Calculated properties

Calculations on the reaction Rh(CH3CH(CH2)CH3)F* → RhF* + CH3CH(CH2)CH3* on Al/Rh-terminated RhAl(110) with harmonic transition-state theory on r2SCAN+rVV10//rev-vdW-DF2 (remark: the same calculation in rev-vdW-DF2 missed its lab check on barriers; further bonds break past the saddle) yield a log10(k_1/s⁻¹), forward step, T = 200 °C of 2.1, a log10(k_1/s⁻¹), forward step, T = 300 °C of 4.0, a log10(k_1/s⁻¹), forward step, T = 400 °C of 5.4 and a log10 of the site-normalized backward rate constant in s⁻¹ at unit coverages, 300 °C of 11.2.
With r2SCAN+rVV10, we obtain for a Xe atom (no bond to the surface) of reacted XeF2 (split into Xe (with no bond to the surface) and 2 × F (on Si)) on dimerized Si(100) (2×1) with a monolayer of F, one on each dimer atom (areal coverage of 0.85 per square nanometer) (remark: other products may be lower) a height above the topmost non-hydrogen atom of the adsorbate-free surface of 2.1 angstrom.
With rev-vdW-DF2, we obtain for CHCC on the mixed aluminum/scandium-terminated Al3Sc (111) surface (remark: this method missed its lab check) an energy of formation from CH4(g) and H2(g) of 4.19 eV.
Calculations on Al-doped m-Hf0.5Zr0.5O2 (P21/c), 12.5 cat% Al, with 3.12% compensating O vacancies (Hf14Zr14Al4O62 SQS supercell, one configuration, matched to the polar phase's (111) plane at +2% biaxial strain, own lowest-energy orientation) with r2SCAN+rVV10 yield an effective coordination number of Al of 5.3, a mean bond distance of Al to its bonded neighbours of 1.908 angstrom, an effective coordination number of Hf of 6.4, a mean bond distance of Hf to its bonded neighbours of 2.111 angstrom, an effective coordination number of Zr of 6.5 and a mean bond distance of Zr to its bonded neighbours of 2.133 angstrom.
Calculations on an O atom (bonded to 4 In; 2.97 Å from the defect) at an O vacancy holding one H (charge +1; as H on metal; the missing O was bonded to 2 In and 2 Ga; nearest metals Ga at 2.0 Å, In at 2.1 Å, Ga at 2.3 Å, In at 2.7 Å and Ga at 3.3 Å) in a-In-Ga-O (cation ratio In:Ga = 3:1) with HSE06 on r2SCAN geometries (remark: such values missed their lab check; a learned potential made the glass) yield a ¹⁷O QCC (C_Q) of -1.42 MHz.
Calculations on monoclinic (P21/c) HfO2 with Te on 6.25% of the cation sites (stress-free, one quasi-random Hf30Te2O64 cell) with DFT (LDA) (remark: not checked against measurements) yield a min(a_pc, b_pc, c_pc) of 5.073 angstrom, a median of the three pseudocubic lattice parameters of 5.145 angstrom and a longest edge of the pseudocubic cell of 5.250 angstrom.
Calculations on an O atom (neighbours Zn at 2.07 Å (which has 4 O), In at 2.16 Å (4 O), In at 2.21 Å (6 O), In at 2.24 Å (6 O); 3.97 Å from the defect) at an O vacancy holding one H (charge 0; as H on metal; the missing O was bonded to 3 In and 1 Zn; nearest metals In at 1.8 Å, Zn at 2.1 Å, In at 2.2 Å, In at 2.4 Å and Ga at 3.3 Å) in amorphous In-Ga-Zn-O (In:Ga:Zn = 2:1:1) with HSE06 on r2SCAN geometries (remark: not checked against measurements; a learned potential made the glass; it may ionize in a larger cell; this form is never the stable one in HSE06) yield an A_iso(¹⁷O) of -30.0 MHz, a principal ¹⁷O HFCC (smallest in magnitude) of -22.9 MHz, an intermediate-magnitude principal component of the oxygen-17 hyperfine interaction of -23.0 MHz and a principal ¹⁷O hyperfine coupling constant of largest magnitude of -44.0 MHz.
Calculations on a Sn dopant on a P site in zinc-blende BP in F-43m, #216 (defect charge of -1) with DFT-r2SCAN yield an isotropic on-site force constant of Sn of 21.0 eV/Å².
With transition-state theory on RPBE//r2SCAN+rVV10, we obtain for the reaction SiH4(g) → SiH3* + H* (dissociative adsorption) at the two atoms of one dimer (bare Ge and bare Ge) on adsorbate-free Si0.5Ge0.5(001)-(2×1) with its in-plane lattice constrained to that of Si (−2.0%) (cell cross-section 2.36 nm² parallel to the surface) (remark: r2SCAN+rVV10 missed its lab check on barriers; one random arrangement of the alloy) a lg(r/s⁻¹) per free surface site, gas → TS, 1 Torr, 400 °C of -3.5, a lg(r/s⁻¹) per free surface site, gas → TS, 1 Torr, 600 °C of -1.9, a lg(r/s⁻¹) per free surface site, gas → TS, 1 Torr, 800 °C of -0.9 and a lg(r/s⁻¹) per free surface site, gas → TS, 1 Torr, 1000 °C of -0.1.
Calculations on a Ga atom (bonded to 5 O; 3.43 Å from the defect) at interstitial H (charge -1; as a hydroxyl; nearest metals Zn at 2.4 Å, Zn at 2.5 Å, In at 2.6 Å, Zn at 3.0 Å and Ga at 3.4 Å) in InGaZnO4 with an amorphous structure with DFT-r2SCAN (remark: not checked against measurements; a learned potential made the glass; metals trap two of the electrons, and in HSE06 such forms are almost never as stable as charge +1; without the cell's charged background, about 0.2 eV higher per unit of positive charge; with the core hole its sign may differ) yield an initial-state gallium 1s core-electron binding energy minus its mean value in the film without defects of 0.42 eV and an initial-state gallium 1s core-electron binding energy minus that of the same atom without the defect of 0.02 eV.
Calculations on regular network O atom close to the interface of amorphous HfO2 on amorphous InGa3Zn2O8 (5.5 Å into the amorphous HfO2 from interface 2, total charge +1, reaction: O-H → H on another O, sought towards the channel's middle) with HISS + transition-state theory with a kT/h prefactor (remark: one path at one site in one model; not checked against measurements) yield a log10 of the ZPE-corrected reverse rate constant in s⁻¹ at 125 °C of 3.5 and a log10 of the ZPE-corrected reverse rate constant in s⁻¹ at 400 °C of 7.5.
With transition-state theory on rev-vdW-DF2//r2SCAN+rVV10, we obtain for the reaction F* + SiF3* → SiF4 (ligand's removal by a reducing agent's fragment; following SiF4 → SiF3* + F*; the grafted Si is bonded to one Ir of the surface) on clean Ir(111) (cell cross-section 1.02 nm² parallel to the surface) (remark: not checked against measurements) a log k (base 10, s⁻¹), 100 °C of 7.2, a log k (base 10, s⁻¹), 200 °C of 8.3, a log k (base 10, s⁻¹), 300 °C of 9.0 and a log k (base 10, s⁻¹), 400 °C of 9.5.
With r2SCAN+rVV10, we obtain for single In atom on free-standing graphene with a C monovacancy (remark: not checked against measurements) a permeation barrier across the sheet, referenced to the landing site of 4.00 eV.
With ωB97M-V/SMD//B3LYP-D4 with 12 explicit outer waters, we obtain for [Nb(O2)2(OH)(H2O)3] (solvent: water) (dodecahedral, singlet, ligand bound by 4 O; ligand, in any protonation state: peroxide) a Σq_IAO(outer H2O) of 0.26 e.
With optB88-vdW//rev-vdW-DF2, we obtain for H2O adsorbed on the Mo(110) surface (remark: the same calculation in rev-vdW-DF2 missed its lab check on binding energies) an adsorption Gibbs free energy ΔG_ads(T, p) at T = 200 °C and p = 10 Pa, harmonic approximation of 0.38 eV, an adsorption Gibbs free energy ΔG_ads(T, p) at T = 300 °C and p = 10 Pa, harmonic approximation of 0.59 eV and an adsorption Gibbs free energy ΔG_ads(T, p) at T = 400 °C and p = 10 Pa, harmonic approximation of 0.79 eV.
With harmonic transition-state theory on optB88-vdW//rev-vdW-DF2, we obtain for the reaction CH3CH(CH)CH3* → CH3CH(C)CH3* + H* on Al-terminated γ-TiAl(110) (remark: the same calculation in rev-vdW-DF2 missed its lab check on barriers) a log10(k_1/s⁻¹), forward step, T = 200 °C of 10.1, a log10(k_1/s⁻¹), forward step, T = 300 °C of 10.6, a log10(k_1/s⁻¹), forward step, T = 400 °C of 11.1 and a log10 of the site-normalized backward rate constant in s⁻¹ at unit coverages, 300 °C of 5.7.